DFT results

EuMnO2 (R-3m), +1% biaxial strain in the (0001) plane | PBE (remark: not the ground state) | (0001) out-of-plane strain -0.859 %
2H-WSe2 (P6_3/mmc), +3.6% isotropic strain within the (0001) plane | PBE+D3(BJ) | (0001) out-of-plane strain -1.316 %
IrV3O6 (R3m), -1.5% biaxial strain in the (0001) plane | PBE | (0001) out-of-plane strain 3.430 %
InGa3Se4 (P3m1), +1% isotropic strain within the (0001) plane | PBE+D3(BJ) | (0001) out-of-plane strain -0.682 %
WSSe (P-3m1), +2.4% isotropic strain within the (0001) plane | PBE+D3(BJ) | (0001) out-of-plane strain -0.824 %
w-BN (P6_3mc), +1% isotropic strain within the (0001) plane | PBE | (0001) out-of-plane strain -0.106 %
InGaAsSb (R3m), -1.5% biaxial strain in the (0001) plane | LDA | (0001) out-of-plane strain 0.972 %
Zr3NbC4 (R-3m), +2% biaxial strain in the (0001) plane | PBEsol | (0001) out-of-plane strain -1.198 %